First-principles data

Within optB86b-vdW, GdIn3 (Pm-3m) is found to have a spin moment of Gd of 7.00 μB.
GdPd (#63) was studied in optB86b-vdW, where its spin moment of Gd equals 6.97 μB.